## self-trapped holes (a peroxide at charge +2) in amorphous Ga-Zn oxide (Ga:Zn = 2:1), on atoms within a few Å of an O site at the top of the valence band, originally bonded to Ga at 1.82 Å, Zn at 1.90 Å, Zn at 1.93 Å, Fermi level at the conduction band minimum, against the perfect film
DFT-HSE06 results
remark: a learned potential made the glass; not checked against measurements, and a related check on crystals missed; one site in one model
formation energy (charge +2): 5.10 eV

## N on O's site in amorphous In-Ga-Zn oxide (In:Ga:Zn = 1:3:2), at an O site originally bonded to Ga at 1.89 Å, Zn at 1.99 Å, Zn at 1.99 Å, Zn at 2.00 Å, Fermi level at the conduction band minimum, against ½N2 and ½O2
DFT-r2SCAN results
remark: a learned potential made the glass; not checked against measurements, and a related check on crystals missed; a single hole may be bound too weakly; one site in one model
formation energy (charge 0): 4.90 eV

## cyclic fragment cyclo[CH(SiI₂)CHCHCHCH] on Ru/Si-terminated RuSi(110) with CsCl-type structure
r²SCAN+rVV10//rev-vdW-DF2 results
remark: the same calculation in rev-vdW-DF2 missed its lab check
formation energy (against HI(g), SiH4(g), CH4(g) and H2(g)): 2.38 eV

## N(CH₃)₂* on Si-terminated CoSi₂(111)
RPBE//rev-vdW-DF2 results
remark: the same calculation in rev-vdW-DF2 missed its lab check
formation energy (against CH4(g), NH3(g) and H2(g)): 2.14 eV